Calculated properties

Calculations on Rb2K2CdAs2 (R-3m) with r²SCAN+rVV10 yield a conduction-band effective mass parallel to the ab plane of 0.29 m_e and a c-axis electron effective mass of 0.22 m_e.
Calculations on Ca3Rb4Cl10 (I4/mmm) with r²SCAN+rVV10 yield an average electron effective mass of 0.47 m_e.
Calculations on C5H7N3O2 (P-1) with r²SCAN+rVV10 yield an average volume of carbon atoms by Bader partitioning of 8.3 Å³, an average volume of hydrogen atoms by Bader partitioning of 5.7 Å³, an average volume of oxygen atoms by Bader partitioning of 15.0 Å³ and an average volume of nitrogen atoms by Bader partitioning of 12.1 Å³.
With r2SCAN, we obtain for AgCu2GeSe4 (I-42m) a bulk modulus B_0 of 66 GPa.